isolated Mo atom dissolved in a-SiOₓ of composition x = 1.75, q = +2, average of the lowest-energy sites of the cells | r²SCAN (remark: this method missed its lab check; the glass is a bond-switching model) | distance from Mo to its nearest atom 2.15 Å
interstitially incorporated Mo in amorphous MgSiO$_3$, q = +2, average of the lowest-energy sites of the cells | r²SCAN (remark: this method missed its lab check; a learned potential made the glass) | distance from Mo to its nearest atom 2.08 Å